DFT results

According to r2SCAN, Zr3Ni5Pd4 (Amm2) has a shear modulus of 69 GPa and a Young's modulus of 185 GPa. At the r2SCAN level, Pd2Bi (I4/mmm) shows a shear modulus of 22 GPa and a Young's modulus of 63 GPa. At the r²SCAN+U level, WTeO6 (Imma) shows a shear modulus of 106 GPa and a Young's modulus of 252 GPa. At the r2SCAN level, CaThN2 (R-3m) shows a shear modulus of 74 GPa and a Young's modulus of 186 GPa. According to r²SCAN+rVV10, CaPbCdF6 (P4/nmm) has a shear modulus of 32 GPa and a Young's modulus of 86 GPa. According to PBEsol, Mg2Hf3 (P-3m1) has a shear modulus of 31 GPa and a Young's modulus of 83 GPa. According to r²SCAN+rVV10, CaSnSe2 (R-3m) has a shear modulus of 32 GPa and a Young's modulus of 79 GPa. At the r2SCAN level, Bi2Ni2O7 (Fd-3m) shows a shear modulus of 60 GPa and a Young's modulus of 162 GPa. According to r²SCAN+rVV10, SrY2Ga2O7 (I4/mmm) has a shear modulus of 80 GPa and a Young's modulus of 207 GPa. At the r2SCAN level, Nb3Cu2Tl2 (P4/mmm) shows a shear modulus of 26 GPa and a Young's modulus of 71 GPa. According to r2SCAN, V6WRu (P4/mmm) has a shear modulus of 64 GPa and a Young's modulus of 175 GPa. At the r²SCAN+U level, Sr3CuO2(O2)2 (P21/c) shows a shear modulus of 37 GPa and a Young's modulus of 97 GPa. At the PBEsol level, CaYO2 (P4/mmm) shows a shear modulus of 93 GPa and a Young's modulus of 230 GPa. At the r²SCAN+rVV10 level, GaAl2Se3 (P-31m) shows a shear modulus of 18 GPa and a Young's modulus of 44 GPa. At the r2SCAN level, PbCdTeO6 (C2) shows a shear modulus of 46 GPa and a Young's modulus of 124 GPa. At the r2SCAN level, Ce2ThCmO8 (P4/mmm) shows a shear modulus of 77 GPa and a Young's modulus of 202 GPa. At the r2SCAN level, LiSn4Se8 (C2/m) shows a shear modulus of 13 GPa and a Young's modulus of 33 GPa. According to r2SCAN, Sr2CaMoO6 (P21/c) has a shear modulus of 63 GPa and a Young's modulus of 162 GPa. At the r2SCAN level, ε-Cu15Si4 shows a shear modulus of 62 GPa and a Young's modulus of 166 GPa. At the r2SCAN level, SnSi2O5 (P21/c) shows a shear modulus of 25 GPa and a Young's modulus of 54 GPa. At the r2SCAN level, Ti9O17 (Cm) shows a shear modulus of 70 GPa and a Young's modulus of 187 GPa. At the r2SCAN level, Ti2SiSe2 (P-3m1) shows a shear modulus of 13 GPa and a Young's modulus of 34 GPa. At the r2SCAN level, Co2CuTe (P-3m1) shows a shear modulus of 14 GPa and a Young's modulus of 37 GPa. At the r²SCAN+rVV10 level, SnP3 (R-3m) shows a shear modulus of 31 GPa and a Young's modulus of 77 GPa. At the r2SCAN level, CeCuSi (P63/mmc) shows a shear modulus of 52 GPa and a Young's modulus of 129 GPa. At the r2SCAN level, Ca2CoAlCr2O8 (P21/c) shows a shear modulus of 121 GPa and a Young's modulus of 301 GPa. According to r2SCAN, Ca3YO4 (P4/mmm) has a shear modulus of 87 GPa and a Young's modulus of 213 GPa. According to r2SCAN, AcB3O6 (C2/c) has a shear modulus of 56 GPa and a Young's modulus of 146 GPa. According to r2SCAN, MnScTi2O6 (R3) has a shear modulus of 77 GPa and a Young's modulus of 204 GPa. At the r2SCAN level, CaCu3Al2 (Cmmm) shows a shear modulus of 55 GPa and a Young's modulus of 139 GPa. According to r²SCAN+rVV10, PbVO3(OH) (Pc) has a shear modulus of 15 GPa and a Young's modulus of 39 GPa. At the r²SCAN+rVV10 level, KYMgGe2Se6 (P312) shows a shear modulus of 13 GPa and a Young's modulus of 33 GPa.